AlTi3C in R-3m, lead dopant on a titanium site (Pb_Ti), substitution level 1/21 | r2SCAN | lattice constant a 5.944 Å | lattice constant c 7.260 Å | mean distance from the doped site to its 2 nearest neighbours 2.323 Å | change in volume per atom 1.942 %
TaGe2 in P6222, Ni substituting for Ge (site 2 of 2), 5.56% Ni | r2SCAN | lattice constant a 4.941 Å | lattice constant c 6.769 Å | mean distance from the doped site to its 10 nearest neighbours 2.702 Å | change in volume per atom -0.875 %
GaIn5P6 in P2, arsenic dopant on a phosphorus site (As_P) (next to 1 Ga and 3 In), substitution level 1/12 | r2SCAN | lattice constant a 5.849 Å | lattice constant b 5.851 Å | lattice constant c 9.235 Å | mean distance from the doped site to its 4 nearest neighbours 2.576 Å | change in volume per atom 0.863 %
Co12Zr2P7 in P-6, scandium dopant on a zirconium site (Sc_Zr) (18-fold site), substitution level 1/4 | r2SCAN | lattice constant a 8.834 Å | lattice constant c 3.542 Å | mean distance from the doped site to its 18 nearest neighbours 2.911 Å | change in volume per atom -0.186 %